{"formula": "amorphous In-Ga oxide (In:Ga = 1:1)", "case": "108 O atoms, defect-free, quenched sample 3", "xc": "r²SCAN", "remark": "such values missed their lab check; a learned potential made the glass", "avg. ¹⁷O QCC magnitude (C_Q, all sites) [MHz]": 4.19, "mean absolute value of C_Q (e²qQ/h) for ¹⁷O at the 73 sites bound to 3 metal centres [MHz]": 5.01, "mean absolute value of C_Q (e²qQ/h) for ¹⁷O at the 34 sites bound to 4 metal centres [MHz]": 2.49}
{"formula": "amorphous multicomponent oxide with In, Ga and Zn cations in a mole ratio of 4:2:3", "case": "96 O atoms, quenched structure 3, no defects", "xc": "r²SCAN", "remark": "such values missed their lab check; a learned potential made the glass", "avg. ¹⁷O QCC magnitude (C_Q, all sites) [MHz]": 3.49, "mean absolute value of C_Q (e²qQ/h) for ¹⁷O at the 46 sites bound to 3 metal centres [MHz]": 4.70, "mean absolute value of C_Q (e²qQ/h) for ¹⁷O at the 50 sites bound to 4 metal centres [MHz]": 2.37}
{"formula": "amorphous InGaZnO4 (cooled at 270 K/ps)", "case": "96 O atoms, defect-free, quenched sample 2", "xc": "HSE06 on r2SCAN geometries", "remark": "such values missed their lab check; a learned potential made the glass", "avg. ¹⁷O QCC magnitude (C_Q, all sites) [MHz]": 4.21, "mean absolute value of C_Q (e²qQ/h) for ¹⁷O at the 57 sites bound to 3 metal centres [MHz]": 4.98, "mean absolute value of C_Q (e²qQ/h) for ¹⁷O at the 39 sites bound to 4 metal centres [MHz]": 3.09}
{"formula": "amorphous Ga-Zn oxide (Ga:Zn = 1:2)", "case": "84 O atoms, defect-free, quenched sample 2", "xc": "HSE06 on r2SCAN geometries", "remark": "such values missed their lab check; a learned potential made the glass", "avg. ¹⁷O QCC magnitude (C_Q, all sites) [MHz]": 3.81, "mean absolute value of C_Q (e²qQ/h) for ¹⁷O at the 39 sites bound to 3 metal centres [MHz]": 5.01, "mean absolute value of C_Q (e²qQ/h) for ¹⁷O at the 44 sites bound to 4 metal centres [MHz]": 2.72}